Task: estimate the r2SCAN+rVV10 result for AlCl3 adsorbed on β-Si3N4(0001) with 6.0 NH2 and 6.0 NH per nm² (coverage 0.67 per nm², intact).
Answer: deformation energy of the surface 0.63 eV, deformation energy of the adsorbate 0.62 eV, interaction energy of the deformed adsorbate and surface -3.65 eV, nonlocal dispersion term of the adsorption energy -0.32 eV, zero-point energy change on adsorption 0.03 eV and highest harmonic wavenumber of the adsorbate 535 cm-1

Task: estimate the r2SCAN+rVV10 result for benzotriazole adsorbed on Si(100)-(2×1), with one H on each dimer atom (non-dissociative adsorption, θ = 0.85 nm⁻²).
Answer: deformation energy of the surface 0.01 eV, deformation energy of the adsorbate 0.00 eV, interaction energy of the deformed adsorbate and surface -0.39 eV and nonlocal dispersion term of the adsorption energy -0.28 eV

Task: estimate the r2SCAN+rVV10 result for acetylacetone (enol) adsorbed on bare α-quartz SiO2(0001), closed by siloxane bridges (non-dissociative adsorption, θ = 0.70 nm⁻²).
Answer: deformation energy of the surface 0.01 eV, deformation energy of the adsorbate 0.00 eV, interaction energy of the deformed adsorbate and surface -0.50 eV and nonlocal dispersion term of the adsorption energy -0.33 eV

Q: What does r2SCAN+rVV10 give for WCl6 precursor or reactant on a fluorinated α-Al2O3(0001) surface with 15.3 bridging fluorine atoms per nm² (non-dissociative adsorption, θ = 0.73 nm⁻²)?
A: The deformation energy of the surface is 0.00 eV, the deformation energy of the adsorbate is 0.00 eV, the interaction energy of the deformed adsorbate and surface is -0.38 eV and the nonlocal dispersion term of the adsorption energy is -0.31 eV.

Q: What does r2SCAN+rVV10 give for HfCl4/TiN(111) (Ti-terminated, clean) (non-dissociative adsorption, θ = 1.08 nm⁻²) (remark: the program warned about an electronic state; partly dissociated, with a bond stretched by over 18%; may include a change of the slab's magnetic state; the slab's magnetism is unchecked; the slab's magnetism is probably much exaggerated; at best metastable, as a reacted form is lower in r2SCAN+rVV10)?
A: The deformation energy of the surface is 0.10 eV, the deformation energy of the adsorbate is 3.27 eV, the interaction energy of the deformed adsorbate and surface is -7.28 eV, the nonlocal dispersion term of the adsorption energy is -0.70 eV, the zero-point energy change on adsorption is 0.02 eV and the highest harmonic wavenumber of the adsorbate is 346 cm-1.

Q: What does r2SCAN+rVV10 give for MeSO3H adsorbed on Mo(110), with half a layer of O in threefold hollows (2×1) (non-dissociative adsorption, θ = 0.89 nm⁻²) (remark: at best metastable, as a reacted form is lower in r2SCAN+rVV10)?
A: The deformation energy of the surface is 0.19 eV, the deformation energy of the adsorbate is 0.36 eV, the interaction energy of the deformed adsorbate and surface is -1.82 eV and the nonlocal dispersion term of the adsorption energy is -0.38 eV.

Task: estimate the r2SCAN+rVV10 result for SiMe2Cl2 adsorbed on hydroxylated anatase TiO2(001), with 4.7 terminal OH per nm² (non-dissociative adsorption, θ = 0.78 nm⁻²) (remark: the real surface's reconstruction is left out).
Answer: deformation energy of the surface 2.25 eV, deformation energy of the adsorbate 2.82 eV, interaction energy of the deformed adsorbate and surface -5.92 eV and nonlocal dispersion term of the adsorption energy -0.56 eV

Task: estimate the r2SCAN+rVV10 result for SiPh(OMe)3 adsorbed on amorphous HfO2 with 6.7 OH per nm² (non-dissociative adsorption, θ = 0.42 nm⁻²) (remark: one small patch, and a learned potential made the glass).
Answer: deformation energy of the surface 0.28 eV, deformation energy of the adsorbate 0.19 eV, interaction energy of the deformed adsorbate and surface -2.04 eV and nonlocal dispersion term of the adsorption energy -0.80 eV